Simulation summary

AsGaSe in R$\bar{3}$m, rhombohedral / r2SCAN+rVV10 / average volume per atom: 25 Å3/atom
FeH$_6$Yb$_2$ in Fm$\bar{3}$m, cubic / DFT (r2SCAN) / average volume per atom: 9 Å3/atom
Cd$_2$DyMg$_4$Yb in P$\bar{4}$m2, tetragonal / DFT (r2SCAN) / average volume per atom: 23 Å3/atom
CdIn2SiAs4 in I-42m / r2SCAN+rVV10 / average volume per atom: 26 Å3/atom
TaIrSn in F-43m / r2SCAN+rVV10 / average volume per atom: 20 Å3/atom
CuNa$_2$SbTe$_4$ in I$\bar{4}$2m, tetragonal / r2SCAN+rVV10 / average volume per atom: 35 Å3/atom
GaMgOsTa in F$\bar{4}$3m, cubic / DFT (r2SCAN) / average volume per atom: 15 Å3/atom
ordered AlAs$_{0.2}$P$_{0.8}$ in I$\bar{4}$, tetragonal / hybrid DFT (HSE06) / average volume per atom: 21 Å3/atom